DFT results

LAK run on Ca₂Ir₃O₈ in No. 166 (remark: doubtful: the average over energy may be far from the value at the Fermi level itself, and can even change the other way) finished: average DOS within approximately ±0.4 eV of the Fermi level = 0.456 states/eV per atom
DFT-PBEsol run on cubic cobalt hexafluorozirconate finished: average DOS within approximately ±0.4 eV of the Fermi level = 0.510 states/eV per atom, spin polarisation of the electronic states near the Fermi level = -100 %, maximum site-projected spin moment = 2.562 μB
revPBE run on HfTiW₄ in No. 216, substitutional niobium on the tungsten site, 25% Nb finished: average DOS within approximately ±0.4 eV of the Fermi level = 0.651 states/eV per atom
optB88-vdW run on TaWMo₂Se₈ in No. 156, neutral selenium monovacancy (site 6 of 8), 36-atom cell finished: average DOS within approximately ±0.4 eV of the Fermi level = 0.263 states/eV per atom
DFT (LDA) run on zirconium carbide in No. 194 (remark: doubtful) finished: average DOS within approximately ±0.4 eV of the Fermi level = 0.178 states/eV per atom
DFT-PBE run on KBi₂ in No. 227, neutral oxygen at an interstitial site, 24-atom cell (remark: doubtful: the k-mesh, or the interpolation on it, may be too coarse) finished: average DOS within approximately ±0.4 eV of the Fermi level = 0.332 states/eV per atom
SCAN run on Hf₂ZrTiN₄ in No. 10, substitutional niobium on the titanium site, 1 in 4 finished: average DOS within approximately ±0.4 eV of the Fermi level = 0.370 states/eV per atom
r2SCAN+rVV10 run on Zr₃TiTe₈ in No. 10 (remark: doubtful: the average over energy may be far from the value at the Fermi level itself, and can even change the other way) finished: average DOS within approximately ±0.4 eV of the Fermi level = 0.304 states/eV per atom
DFT-PBEsol run on mercury in No. 191, neutral mercury vacancy (14-fold site), 27-atom cell finished: average DOS within approximately ±0.4 eV of the Fermi level = 0.268 states/eV per atom
DFT-PBEsol run on CdZnO2 in P4/mmm finished: average DOS within approximately ±0.4 eV of the Fermi level = 0.043 states/eV per atom
DFT-r2SCAN run on ZrTi₃Si₈ in No. 21, neutral titanium monovacancy (10-fold site), 36-atom cell finished: average DOS within approximately ±0.4 eV of the Fermi level = 0.373 states/eV per atom
DFT-PBEsol run on Nb₃CN₂ in No. 182 finished: average DOS within approximately ±0.4 eV of the Fermi level = 0.342 states/eV per atom, NbN–NbC mixing energy (P63/mmc endmembers as reference) = -20.79 meV/atom
DFT-PBE run on VTaSe4 in P-6m2, neutral Se vacancy (next to 3 V), under -0.8% of biaxial strain in the (0001) plane, 24-atom cell finished: average DOS within approximately ±0.4 eV of the Fermi level = 0.591 states/eV per atom
DFT-PBE run on Ga₂AlN₂As in No. 156, substitutional silicon on the nitrogen site (next to 4 Ga), 1 in 8 finished: average DOS within approximately ±0.4 eV of the Fermi level = 0.112 states/eV per atom
PBE+D3(BJ) run on TaMo3S8 in Pmm2, neutral S-on-Mo antisite (site 2 of 3), 24-atom cell finished: average DOS within approximately ±0.4 eV of the Fermi level = 0.368 states/eV per atom
DFT-r2SCAN run on ScTe in P63/mmc, Zr substituting for Sc, 25% Zr finished: average DOS within approximately ±0.4 eV of the Fermi level = 0.691 states/eV per atom
DFT-PBEsol run on Zr₃WO₈ in No. 115 finished: average DOS within approximately ±0.4 eV of the Fermi level = 0.298 states/eV per atom
DFT-r2SCAN run on TiTaNb4N6 in P3m1, C substituting for N (site 1 of 6), 16.7% C finished: average DOS within approximately ±0.4 eV of the Fermi level = 0.335 states/eV per atom
DFT-PBEsol run on ScNbCS in No. 160 finished: average DOS within approximately ±0.4 eV of the Fermi level = 0.366 states/eV per atom
DFT-r2SCAN run on D88 pentatitanium trisilicide, neutral silicon on the titanium site (8-fold site), 32-atom cell finished: average DOS within approximately ±0.4 eV of the Fermi level = 0.641 states/eV per atom
DFT-PBEsol run on CsCl-type TaW, neutral tantalum on the tungsten site, 32-atom cell finished: average DOS within approximately ±0.4 eV of the Fermi level = 0.752 states/eV per atom
DFT-PBEsol run on L11 NiCu, substitutional lithium on the nickel site, 25% Li (remark: doubtful) finished: average DOS within approximately ±0.4 eV of the Fermi level = 0.731 states/eV per atom
DFT-PBE run on HfTiTe4 in P-3m1 finished: average DOS within approximately ±0.4 eV of the Fermi level = 0.373 states/eV per atom
DFT-PBEsol run on germanium finished: average DOS within approximately ±0.4 eV of the Fermi level = 0.041 states/eV per atom, highest Γ-point phonon frequency of the simulation cell = 284.5 cm^-1